Calculated properties

PET-MAD-S 1.6 (machine-learned potential) gives the Pt-Ag-Ga compound Pt3AgGa2 (No. 123) an elastic stiffness c44 of 41.88 GPa, a Poisson's ratio from the Hill-averaged bulk and shear moduli of 0.378, a polycrystalline longitudinal elastic wave velocity v_l of 3.724 km/s, a polycrystalline transverse sound velocity of 1.652 km/s and a Θ_D (elastic) of 224.0 K.

PET-MAD-S 1.6 (machine-learned potential) gives Nb3Cu2 (I4/mmm) an elastic stiffness c44 of 46.02 GPa, a Poisson's ratio from the Hill-averaged bulk and shear moduli of 0.366, a polycrystalline longitudinal elastic wave velocity v_l of 4.890 km/s, a polycrystalline transverse sound velocity of 2.247 km/s and a Θ_D (elastic) of 301.2 K.

MEAM (force field) predicts that ζ-Ti4N3 (remark: doubtful: the cell is unstable against strain in DFT) has an elastic stiffness c44 of 75.43 GPa, a Poisson's ratio from the Hill-averaged bulk and shear moduli of 0.303, a polycrystalline longitudinal elastic wave velocity v_l of 8.143 km/s, a polycrystalline transverse sound velocity of 4.332 km/s and a Θ_D (elastic) of 655.7 K.

DFT (PBEsol) predicts that the calcium gallium tin oxide CaGa2SnO6 (No. 148) has an elastic stiffness c44 of 36.82 GPa, a largest normal-mode wavenumber at the simulation cell's Brillouin-zone center of 592.6 cm^-1, a Poisson's ratio from the Hill-averaged bulk and shear moduli of 0.278, a polycrystalline longitudinal elastic wave velocity v_l of 6.182 km/s, a polycrystalline transverse sound velocity of 3.427 km/s and a Θ_D (elastic) of 484.3 K.

DFT (PBEsol) predicts that CsCd2BO3Cl2 (No. 155) has an elastic stiffness c44 of 4.28 GPa, a largest normal-mode wavenumber at the simulation cell's Brillouin-zone center of 1224 cm^-1, a Poisson's ratio from the Hill-averaged bulk and shear moduli of 0.349, a polycrystalline longitudinal elastic wave velocity v_l of 3.209 km/s, a polycrystalline transverse sound velocity of 1.546 km/s and a Θ_D (elastic) of 173.9 K.

PET-OMat-S (machine-learned potential) gives the titanium gold indium carbide Ti4AuInC2 (No. 187) an elastic stiffness c44 of 59.88 GPa, a Poisson's ratio from the Hill-averaged bulk and shear moduli of 0.268, a polycrystalline longitudinal elastic wave velocity v_l of 5.611 km/s, a polycrystalline transverse sound velocity of 3.161 km/s and a Θ_D (elastic) of 428.1 K.

MEAM (force field) predicts that the Pt-Cu compound PtCu8 (No. 139) has an elastic stiffness c44 of 75.03 GPa, a Poisson's ratio from the Hill-averaged bulk and shear moduli of 0.352, a polycrystalline longitudinal elastic wave velocity v_l of 4.493 km/s, a polycrystalline transverse sound velocity of 2.148 km/s and a Θ_D (elastic) of 312.4 K.

PET-OMAD-S (machine-learned potential) gives YScCTe (No. 186) an elastic stiffness c44 of 72.38 GPa, a Poisson's ratio from the Hill-averaged bulk and shear moduli of 0.244, a polycrystalline longitudinal elastic wave velocity v_l of 5.477 km/s, a polycrystalline transverse sound velocity of 3.188 km/s and a Θ_D (elastic) of 390.6 K.

SevenNet-l3i5 (machine-learned potential) predicts that Nb2W4C3N3 (No. 156) has an elastic stiffness c44 of 92.26 GPa and a Poisson's ratio from the Hill-averaged bulk and shear moduli of 0.352.

PET-OMat-S (machine-learned potential) gives Hf5MoN6 (P-62m) an elastic stiffness c44 of 118.6 GPa, a Poisson's ratio from the Hill-averaged bulk and shear moduli of 0.265, a polycrystalline longitudinal elastic wave velocity v_l of 5.908 km/s, a polycrystalline transverse sound velocity of 3.339 km/s and a Θ_D (elastic) of 491.6 K.

B3LYP gives the silver copper gallium selenide AgCuGa2Se4 (No. 82) an elastic stiffness c44 of 33.02 GPa, a Poisson's ratio from the Hill-averaged bulk and shear moduli of 0.296, a polycrystalline longitudinal elastic wave velocity v_l of 4.010 km/s, a polycrystalline transverse sound velocity of 2.160 km/s and a Θ_D (elastic) of 245.9 K.

PET-MAD-S 1.6 (machine-learned potential) gives AgCu2Sn4 (R-3m) an elastic stiffness c44 of 29.76 GPa, a Poisson's ratio from the Hill-averaged bulk and shear moduli of 0.330, a polycrystalline longitudinal elastic wave velocity v_l of 3.706 km/s, a polycrystalline transverse sound velocity of 1.867 km/s and a Θ_D (elastic) of 224.3 K.